Calculated properties

With r2SCAN+rVV10, we obtain for Nb_5 cluster on monolayer MoSe2 (unreacted with the surface) (remark: this method missed its lab check; the flat form isn't level) a total energy difference, heaped or upright configuration minus flat-lying configuration of -1.67 eV. With PBE0-D3(BJ)//ωB97X-D3(BJ), we obtain for the product complex (PC) for AlCl3 + HBr → AlBrCl2 + HCl (protolysis, gas phase) (singlet) (remark: not checked against measurements) a H(298 K) − ΣH(free reactants, 298 K) of -37.0 kJ/mol. With r2SCAN+rVV10, we obtain for the reaction Hf-N + H2 → Hf-H + H-N of one molecule with one Hf-N bond in amorphous Hf2Si2O5N2 (at one 2.22 Å bond picked as typical, with the attacked Hf bonded to 3 O and 4 N, and the leaving N to 4 Hf at angles of 94°, 112° and 113° to the bond) (remark: this method missed its lab check on reaction energies; a learned potential made the glass; other bonds change too; the search is unsure in glasses with a metal; the attacked bond doesn't fully break; includes a lasting rearrangement of the glass) a reaction free energy ΔG (T = 25 °C, p = 1 bar for each gas) of 1.99 eV, a reaction free energy ΔG (T = 400 °C, p = 1 bar for each gas) of 2.50 eV and a reaction free energy ΔG (T = 900 °C, p = 1 bar for each gas) of 3.17 eV. Calculations on an O atom (of a hydroxyl; neighbours Zn at 2.00 Å (which has 4 O), Zn at 2.03 Å (3 O), Zn at 2.05 Å (4 O); H at 0.998 Å; 1.0 Å from the defect) at interstitial H (charge -1; as a hydroxyl; nearest metals Zn at 2.4 Å, Zn at 2.4 Å, Zn at 2.4 Å, Zn at 2.7 Å and Ga at 2.9 Å) in a-Ga-Zn-O (cation ratio Ga:Zn = 1:2) with r2SCAN meta-GGA (remark: such values missed their lab check; a learned potential made the glass; it may ionize in a larger cell; metals trap two of the electrons, and in HSE06 such forms are almost never as stable as charge +1; includes a lasting rearrangement of the glass) yield a C_Q (e²qQ/h) of ¹⁷O of -4.65 MHz and an asymmetry parameter of the nuclear quadrupole interaction of 0.63. Calculations on a nearest-neighbor F_i–Va_Ga pair in wurtzite gallium nitride (space group P63mc) (net spin 1 μB at charge +1 and 2 μB at charge 0) with HISS (remark: the spin is unsure; may be a broken-symmetry spin state; the same atoms are lower as another defect; such values missed their lab check) yield a photoluminescence linewidth at 0 K for recombination of a conduction-band electron with the defect in charge state +1 of 0.42 eV and an emission FWHM at 0 K for hole capture in charge state 0 of 0.44 eV. With rev-vdW-DF2, we obtain for the reaction Al(CH3CH(CH2)CH3)(N(CH3)2)* → Al(N(CH3)2)* + CH3CH(CH2)CH3* on Al-terminated D023-ZrAl3(110) (remark: this method puts whole depositions too far uphill) an energy change of the surface reaction, each species adsorbed on its own of 0.62 eV. With CCSD(T)//ωB97X-D3(BJ), we obtain for the gas-phase ligand exchange SiCl3CH3 + Al(CH3)3 → SiCl2(CH3)2 + Al(CH3)2Cl (remark: not checked against measurements) a ΔrH(298 K) of -90.4 kJ/mol. With r2SCAN+rVV10, we obtain for PtSSe stacked AbC CaB on a SnS2 layer, its Se side down and S side up (Se-Pt-S) (sites lettered from the bottom, anions in capitals, strained to a common lattice) (remark: not checked against measurements) a ΔE_stack vs. AbC AbC of 73.59 meV per unit cell, an interlayer distance between facing atomic planes of 3.813 Å and a potential step (top vacuum minus bottom vacuum) of -778.9 mV.